DFT results

r²SCAN predicts that a Zn atom (bonded to 5 O; to 6 O without the defect; 3.80 Å from the defect) at interstitial H (charge +1; as a hydroxyl; nearest metals Zn at 2.5 Å, In at 2.6 Å, Ga at 3.0 Å, In at 3.0 Å and In at 3.2 Å) in amorphous InGaZnO₄ (remark: not checked against measurements; a learned potential made the glass; includes a lasting rearrangement of the glass; without the cell's charged background, about 0.2 eV higher per unit of positive charge; with the core hole its sign may differ) has an initial-state contribution to the Zn 1s binding energy shift from the average over Zn atoms in the defect-free film of -0.28 eV and an initial-state chemical shift of the Zn 1s XPS binding energy from the same atom's defect-free value of 0.20 eV.
r²SCAN predicts that a Zn atom (bonded to 5 O; 3.97 Å from the defect) at an O vacancy (charge 0; the missing O was bonded to 1 In and 3 Zn; nearest metals In at 1.5 Å, Zn at 1.5 Å, Zn at 2.4 Å, Zn at 2.9 Å and In at 3.5 Å) in amorphous InGaZnO_x (In/Ga/Zn molar ratio 5/1/6) (remark: not checked against measurements; a learned potential made the glass; it may ionize in a larger cell; with the core hole its sign may differ) has an initial-state contribution to the Zn 1s binding energy shift from the average over Zn atoms in the defect-free film of -0.07 eV and an initial-state chemical shift of the Zn 1s XPS binding energy from the same atom's defect-free value of 0.12 eV.
r²SCAN gives a Zn atom (with a share of the trapped electrons; neighbours O at 2.00, 2.05 and 2.46 Å; nearest metal Zn at 2.51 Å; 1.84 Å from the defect) at an O vacancy (charge 0; the missing O was bonded to 2 In and 2 Zn; nearest metals Zn at 1.7 Å, Zn at 1.8 Å, In at 2.4 Å, In at 2.7 Å and Zn at 2.7 Å) in amorphous InGaZnO_x (In/Ga/Zn molar ratio 5/1/3) (remark: not checked against measurements; a learned potential made the glass; with the core hole its sign may differ) an initial-state contribution to the Zn 1s binding energy shift from the average over Zn atoms in the defect-free film of 1.03 eV and an initial-state chemical shift of the Zn 1s XPS binding energy from the same atom's defect-free value of 0.38 eV.
r²SCAN gives a Zn atom (bonded to 4 O; 3.46 Å from the defect) at interstitial H (charge +1; as a hydroxyl; nearest metals Zn at 2.3 Å, Zn at 2.4 Å, In at 2.4 Å, Zn at 2.4 Å and In at 2.8 Å) in a-InZnO (In:Zn = 1:2) (remark: not checked against measurements; a learned potential made the glass; without the cell's charged background, about 0.2 eV higher per unit of positive charge; with the core hole its sign may differ) an initial-state contribution to the Zn 1s binding energy shift from the average over Zn atoms in the defect-free film of 0.39 eV and an initial-state chemical shift of the Zn 1s XPS binding energy from the same atom's defect-free value of 0.04 eV.
r²SCAN gives a Zn atom (bonded to 4 O; 3.41 Å from the defect) at interstitial H (charge -1; as a hydroxyl; nearest metals Ga at 2.3 Å, Ga at 2.4 Å, Ga at 2.4 Å, Ga at 2.9 Å and Ga at 3.0 Å) in amorphous Ga-Zn oxide (Ga:Zn = 5:1) (remark: not checked against measurements; a learned potential made the glass; metals trap two of the electrons, and in HSE06 such forms are almost never as stable as charge +1; without the cell's charged background, about 0.2 eV higher per unit of positive charge; with the core hole its sign may differ) an initial-state contribution to the Zn 1s binding energy shift from the average over Zn atoms in the defect-free film of -0.07 eV and an initial-state chemical shift of the Zn 1s XPS binding energy from the same atom's defect-free value of -0.46 eV.
r²SCAN gives a Zn atom (bonded to 3 O; to 4 O without the defect; 1.73 Å from the defect) at an O vacancy holding one H (charge -1; as H on metal; the missing O was bonded to 2 In and 2 Ga; nearest metals In at 1.5 Å, Zn at 1.7 Å, In at 2.3 Å, Ga at 2.8 Å and Ga at 3.7 Å) in amorphous InGaZnO_x (In/Ga/Zn molar ratio 4/2/3) (remark: not checked against measurements; a learned potential made the glass; metals trap two of the electrons, and in HSE06 such forms are almost never as stable as charge +1; without the cell's charged background, about 0.2 eV higher per unit of positive charge; with the core hole its sign may differ) an initial-state contribution to the Zn 1s binding energy shift from the average over Zn atoms in the defect-free film of 0.86 eV and an initial-state chemical shift of the Zn 1s XPS binding energy from the same atom's defect-free value of 1.04 eV.
r²SCAN predicts that a Zn atom (bonded to 5 O; to 4 O without the defect; 3.66 Å from the defect) at an O vacancy holding one H (charge -1; as H on metal; the missing O was bonded to 1 Ga and 3 Zn; nearest metals Ga at 1.7 Å, Zn at 2.0 Å, Zn at 2.5 Å, Zn at 2.6 Å and Zn at 3.3 Å) in amorphous InGaZnO_x (In/Ga/Zn molar ratio 1/1/4) (remark: not checked against measurements; a learned potential made the glass; it may ionize in a larger cell; metals trap two of the electrons, and in HSE06 such forms are almost never as stable as charge +1; includes a lasting rearrangement of the glass; without the cell's charged background, about 0.2 eV higher per unit of positive charge; with the core hole its sign may differ) has an initial-state contribution to the Zn 1s binding energy shift from the average over Zn atoms in the defect-free film of 0.18 eV and an initial-state chemical shift of the Zn 1s XPS binding energy from the same atom's defect-free value of -0.23 eV.
r²SCAN predicts that a Zn atom (bonded to 4 O; 3.52 Å from the defect) at interstitial H (charge -1; as H on metal; nearest metals Ga at 1.7 Å, In at 1.9 Å, In at 3.0 Å, Ga at 3.0 Å and In at 3.2 Å) in amorphous InGaZnO_x (In/Ga/Zn molar ratio 2/1/2) (remark: not checked against measurements; a learned potential made the glass; usually not the lowest form at this charge; without the cell's charged background, about 0.2 eV higher per unit of positive charge; with the core hole its sign may differ) has an initial-state contribution to the Zn 1s binding energy shift from the average over Zn atoms in the defect-free film of 0.21 eV and an initial-state chemical shift of the Zn 1s XPS binding energy from the same atom's defect-free value of 0.10 eV.